Ce2NdRb3Se6 (space group C2/m, #12) by HSE06 (remark: 4f levels left out) → computed bandgap 2.91 eV
Cl9Cs3P2 (space group P-3m1, #164) by HSE06 → computed bandgap 2.75 eV
GeRbS3Tl2 (space group C2/m, #12) by HSE06 → computed bandgap 2.25 eV
NpS6Tl3V2 (space group C2/m, #12) by HSE06 → computed bandgap 1.05 eV
FOSc (space group Pmmn, #59) by r²SCAN+rVV10 → computed bandgap 5.10 eV
Ge64Ni (space group R-3m, #166) by r²SCAN → computed bandgap 0.09 eV
C8H17Cl4N3O4Sn (space group Ima2, #46) by HSE06 → computed bandgap 5.12 eV
La2BiRhO6 (space group P21/c) by HSE06 → computed bandgap 2.62 eV